Simulation summary

LaBi2 (C2/m) by DFT-PBEsol → logarithmic average phonon frequency ω_log 8.1 meV, intrinsic London penetration depth 50 nm, intrinsic coherence length ξ0 6101 nm, electron–phonon coupling constant times mean square phonon energy 36 meV²
Be2ScB (Cmcm), spin-orbit: if heavy by DFT-r2SCAN → logarithmic average phonon frequency ω_log 29.7 meV, clean-limit London penetration depth (r2SCAN, with any spin-orbit correction) 51 nm, coherence length ξ of the defect-free superconductor from r2SCAN, with any correction for spin-orbit interaction 168 nm, relative width of the superconducting gap distribution on the Fermi surface in r2SCAN, with any spin-orbit coupling correction 78 %, λ⟨ω²⟩ (r2SCAN, with any SOC correction) 951 meV²
TiVC2 (Pmmn) by DFT-PBEsol → logarithmic average phonon frequency ω_log 36.7 meV, intrinsic London penetration depth 51 nm, intrinsic coherence length ξ0 57 nm, superconducting gap anisotropy on the Fermi surface 64 %, electron–phonon coupling constant times mean square phonon energy 1391 meV²
Al7Mg (Fm-3m), spin-orbit: if heavy by DFT-r2SCAN → logarithmic average phonon frequency ω_log 26.8 meV, clean-limit London penetration depth (r2SCAN, with any spin-orbit correction) 23 nm, coherence length ξ of the defect-free superconductor from r2SCAN, with any correction for spin-orbit interaction 5660 nm, λ⟨ω²⟩ (r2SCAN, with any SOC correction) 323 meV²
Sc3O2S2 (R-3m), spin-orbit: if heavy by DFT-r2SCAN → logarithmic average phonon frequency ω_log 34.0 meV, clean-limit London penetration depth (r2SCAN, with any spin-orbit correction) 99 nm, coherence length ξ of the defect-free superconductor from r2SCAN, with any correction for spin-orbit interaction 7 nm, relative width of the superconducting gap distribution on the Fermi surface in r2SCAN, with any spin-orbit coupling correction 102 %, λ⟨ω²⟩ (r2SCAN, with any SOC correction) 1659 meV²
Zr2H3S2 (R3m), spin-orbit: if heavy by DFT-r2SCAN → logarithmic average phonon frequency ω_log 23.4 meV, clean-limit London penetration depth (r2SCAN, with any spin-orbit correction) 104 nm, coherence length ξ of the defect-free superconductor from r2SCAN, with any correction for spin-orbit interaction 5 nm, relative width of the superconducting gap distribution on the Fermi surface in r2SCAN, with any spin-orbit coupling correction 52 %, λ⟨ω²⟩ (r2SCAN, with any SOC correction) 2195 meV²
Zn2Ni4CoSi8 (C2/m) by DFT-PBEsol → logarithmic average phonon frequency ω_log 21.4 meV, intrinsic London penetration depth 43 nm, intrinsic coherence length ξ0 1349 nm, electron–phonon coupling constant times mean square phonon energy 337 meV²